crystal, space group, theory, result
ordered Ba0.25Sr0.75O2, Imm2, PBEsol, ω_max(Γ) of the simulation cell 914.8 cm-1
GaInYSc, P4mm, PBEsol, average volume per atom 21.8 Å3/atom
IrV2Ti, F-43m, PBEsol, density of states N(E) averaged over approximately E_F ± 0.2 eV 0.714 states/eV per atom; ⟨v_F⟩ 3.808 10⁵ m/s; isotropic shear modulus μ (Hill approximation) 88.43 GPa; Young's modulus (Voigt–Reuss–Hill average) 235.3 GPa; elastic stiffness c11 384.5 GPa; elastic stiffness c12 155.1 GPa
full-Heusler SnPd2Hf, -, MACE-MPA-0 (machine-learned potential), min. optical phonon freq. at Γ (imag. as negative) 96.57 cm-1